First-principles data

formula	symmetry	functional	remark	ratio of maximum to minimum directional lattice thermal conductivity at 300 K from the Boltzmann transport equation with the r2SCAN functional	minimum principal component of κ_ph(300 K) from the BTE at the r²SCAN level [W m⁻¹ K⁻¹]	average lattice thermal conductivity at 300 K (r2SCAN) [W m⁻¹ K⁻¹]
SrMn2As2	I4/mmm	Boltzmann equation in r2SCAN	without scattering by spins	2.21	1.82	3.3